Calculated properties

Q: What does PBEsol+U give for HfSiO4 [C2] (on the lattice of TiSiO4)?
A: The electron band mass is 0.63 m_0.

Task: estimate the r2SCAN result for CsKHCl [P4mm] (+2.4% uniaxial strain along [001]).
Answer: electron band mass 0.95 m_0

Q: What does PBE give for LaNaTi2O6 [P4/mmm] (remark: doubtful)?
A: The electron band mass is 0.65 m_0.

Task: estimate the r2SCAN+rVV10 result for Ga3SeS2 [C2/m] (+1.6% biaxial strain in the (010) plane).
Answer: electron band mass 0.19 m_0